{"compound": "orthorhombic LiAgInTaTe₄", "space_group": "P222, no. 16", "method": "HSE06", "density of states within about 0.2 eV of the Fermi level [states/eV per atom]": 0.186}
{"compound": "CaMnF6", "space_group": "P312", "method": "r²SCAN", "theoretical band gap [eV]": 3.34}